DFT results

PBEsol0 run on tetragonal ordered PbZr0.5Ti0.5O3 in I4mm, tetragonal, +1.5% biaxial strain in the (001) plane finished: calculated band gap = 3.94 eV
DFT-r2SCAN run on GaBAsSb in P3m1 finished: calculated band gap = 0.00 eV